First-principles data

O-vacancy defect near the interface of an amorphous HfO$_2$ film on amorphous InGaZn$_4$O$_7$, 1.8 Å into the a-InGaZn$_4$O$_7$ from interface 1 by r²SCAN (remark: one site in one model; one charge is only metastable; the glass itself may hold the carrier; a lower structure may be missing; the same calculation in HSE06 missed its lab check) → trap energy E$_T$ − E$_V$ for the +2/0 transition, with respect to the a-InGaZn$_4$O$_7$ valence band 2.13 eV